Calculated properties

Within MACE-MPA-0 (machine-learned potential), Li3La3Si4 [Amm2] (remark: doubtful: the cell and its end members may not have kept one structure) is found to have a formation energy referenced to the P4/mbm phases of La₃Si₂ and Li₃Si₂ of 146.8 meV atom⁻¹.

Within r2SCAN+SOC, Au substituting for Ga in SrGaAl2Si [P-3m1] (1 in 8) (remark: doubtful: it includes the strain energy of another functional's geometry) is found to have a ΔE_sub of -0.74 eV.

Within LDA, Bi substituting for Si in YScSi2O7 [C2] (1 in 6) is found to have a total magnetic moment per cell of 1 μ_B and a highest spin moment of any atom of 0.285 μ_B.

Within optB88-vdW, ordered Al₁.₅In₄.₅S₇ [Pm] is found to have a D(E) averaged from about 0.4 eV below to about 0.4 eV above EF of 0.166 states/eV per atom.

Within LDA, the (001) surface of MgCuAs [P4/nmm] (12.6 Å slab) (remark: doubtful: it includes the strain energy of another functional's geometry) is found to have a γ_surf of 0.75 J/m².

Within PBEsol, the (10-10) surface of Al2S3 [R-3c] (3.5 Å film) is found to have a γ_surf of 0.30 J/m².

Within PBE, AuCuSn₂ [P-3m1] is found to have a D(E) averaged from about 0.2 eV below to about 0.2 eV above EF of 0.343 states/eV per atom and a mean Fermi velocity ⟨vF⟩ of 11.22 10⁵ m/s.

The neutral arsenic self-interstitial in In₃As₂Sb [P3m1] (relative to the pure elements, supercell of 24 atoms) was studied in PBEsol (remark: doubtful), where its formation energy equals 1.85 eV.

A 2D slab of NbWMoS₆ [Cm] (2-layer stack) was studied in PBE+D3(BJ), where its WF equals 5.86 eV.

Within PBE, ordered Ga₀.₈₇₅Al₀.₁₂₅Sb₀.₁₂₅P₀.₂₅As₀.₆₂₅ [Pm] (remark: doubtful: it includes the strain energy of another functional's geometry) is found to have a formation enthalpy of -0.33 eV/atom.

SnGeSb₂Se₂Te₃ [Cm] was studied in SevenNet-0 (machine-learned potential) (remark: doubtful: the cell and its end members may not have kept one structure), where its formation energy referenced to the Cm phases of Ge₂Sb₂Se₂Te₃ and Sn₂Sb₂Se₂Te₃ equals -7.653 meV atom⁻¹.

Within PBE, Cd3FeO4 [Fmmm] (remark: not the ground state; doubtful: the cell and its end members may not have kept one structure) is found to have a formation energy referenced to the P42/mmc phases of FeO and CdO of -41.24 meV atom⁻¹.